First-principles data

H at the (21-31) twin boundary in hcp Ru, solute on the Ru site 0.6 Å away from the interface plane, boundary area of 0.93 nm² per solute atom / r²SCAN (remark: this method missed its lab check; the solute relaxes over 1 Å off that site) / segregation energy from interstitial solution in bulk ruthenium (negative when the solute is bound) 0.89 eV